Compound & Symmetry & Case & Functional & Unit cell dimension a [Å] & b-axis length [Å] & Cell parameter along the c axis [Å] & Doped-site bond distance d$_{avg}$, averaged over the 3 nearest neighbours [Å] & Relative change in mean atomic volume [%] \\
\hline
orthorhombic SbAsTe$_3$ & Pnma, no. 62 & point defect Bi$_\text{Te}$ (next to 1 As and 2 Sb), 1 in 24 & r2SCAN+D3(BJ) & 10.21 & 4.132 & 14.85 & 2.948 & -0.477 \\